Compound	Symmetry	Case	Method	Result
KCd2Sb2	P4/nmm	(103) surface	r2SCAN+rVV10	surface energy 0.49 J/m²
monoclinic Ba8SrAu4ReO16	No. 6	-	DFT-r2SCAN	volume 18.9 Å³ per atom